Simulation summary

When RbAlHf2S4O2 (Cmmm) is calculated with DFT (PBE), the mass per unit volume is 5.000 g/cm^3, the mean nearest-neighbour distance is 2.262 Å, the a is 8.118 Å, the lattice parameter b is 10.16 Å, the lattice parameter c is 5.069 Å and the mean shortest distance from O to any other atom is 1.869 Å.
When CdIn2SeS3 (#1) is calculated with r2SCAN meta-GGA, the E_f is -0.8 eV/atom.
When a substitutional Y impurity at the Sr site in SrZrB4C4 (#83) (1 in 4) is calculated with DFT-LDA (remark: doubtful: it includes the strain energy of another functional's geometry), the ΔE_sub is -1.2 eV.
We ran revPBE on ScNbCS (R3m) and found that its near-Fermi-level density of states (DOS, window half-width ≈ 0.4 eV) is 0.365 states/eV per atom.